Simulation summary

Q: What does scalar-relativistic r²SCAN give for an isolated pair of neutral Cs and Hg atoms (lowest electronic state found, positive if the Hg end is positive)?
A: The dipole moment (2.6 Å apart) is -7.78 D, the dipole moment (2.8 Å apart) is -8.19 D, the dipole moment (3 Å apart) is 1.23 D, the dipole moment (3.25 Å apart) is 0.53 D, the dipole moment (3.5 Å apart) is -0.02 D and the dipole moment (3.75 Å apart) is -0.43 D.

Q: What does r2SCAN give for an O atom (bonded to 1 In, 1 Ga and 2 Zn; 2.94 Å from the defect) at interstitial H (charge -1; as H on metal; nearest metals In at 2.1 Å, In at 2.1 Å, Zn at 2.7 Å, Ga at 2.7 Å and In at 2.7 Å) in amorphous InGaZnO4 (remark: not checked against measurements; a learned potential made the glass; usually not the lowest form at this charge; without the cell's charged background, about 0.2 eV higher per unit of positive charge; with the core hole its sign may differ)?
A: The initial-state O 1s binding-energy shift (relative to its element's mean in the defect-free film) is 0.10 eV and the initial-state O 1s binding-energy shift (relative to the same atom without the defect) is -0.07 eV.

Q: What does scalar-relativistic r²SCAN give for an isolated pair of neutral W and Re atoms (lowest electronic state found, relative to the separate atoms) (remark: not checked against measurements)?
A: The interaction energy (0.45 Å apart) is 7329.6 eV, the interaction energy (0.5 Å apart) is 5150.5 eV, the interaction energy (0.6 Å apart) is 2599.3 eV, the interaction energy (0.7 Å apart) is 1402.4 eV, the interaction energy (0.8 Å apart) is 791.1 eV and the interaction energy (0.9 Å apart) is 457.5 eV.

Task: estimate the RPBE on rescaled rev-vdW-DF2 geometries result for I in place of one Ti atom 4.6 Å below the Si/Ti-terminated C54-TiSi2(131) surface (axes a < b < c) (remark: the same calculation in rev-vdW-DF2 missed its lab check on pure metals; metastable, as a structure with a displaced host atom lies lower).
Answer: substitution energy (I taken from gaseous HI minus ½ H2, Ti returned to solid Ti) 6.70 eV